Simulation summary

r²SCAN+rVV10 gives C24H24MnN6O8S2 (space group P-1) a S NQCC (absolute value) of 4.42 MHz and a highest NQR transition frequency for S of 2.36 MHz.